## W at the grain boundary of a Σ7 (321)[-111] symmetric tilt bicrystal of bcc Mo, boundary loaded with 1.08 solute atoms per nm²
PBEsol results
remark: the same calculation in r2SCAN missed its lab check; the solute's site lies off the boundary plane
solute segregation energy from its most stable site in bulk Mo to the most favourable segregation site (negative for exothermic segregation): 0.03 eV